Compound; Symmetry; System; experiment; Method; Result
YbC6; P63/mmc; -; -; PBEsol; softest optical mode frequency at q = 0 (negative if unstable) 60.69 cm⁻¹
CaMnF4; No. 140; under biaxial strain of -2.4% in the (001) plane; -; PBEsol+U; largest local magnetic moment (spin contribution) 4.728 μ_B
ZrBeSi; No. 194; -3% (11-20) biaxial strain, out-of-plane dimension fixed; -; HSEsol; calculated bandgap 0.00 eV
B2 MgAg; -; -; density 6.042 g/cm³ (single crystal, 298 K), a = 3.31 Å (CsCl type, 298 K); PBEsol; "density ρ 6.205 g cm⁻³; mean nearest-neighbour distance 2.843 Å; cell parameter a 3.283 Å; average distance from the Mg site to its 8 nearest neighbors 2.843 Å"